Calculated properties

Q: What does LDA on rescaled PBEsol geometries give for the [001]-oriented step edge on the (110) face of iridium (Ir) (Fm-3m) (vicinal model: unreconstructed (320), single-height steps, terrace width = 6.8 Å) (remark: the same calculation in r2SCAN+rVV10 missed its lab check)?
A: The E_step per period along the step is 329 meV and the ledge energy per unit length is 85.9 meV/Å.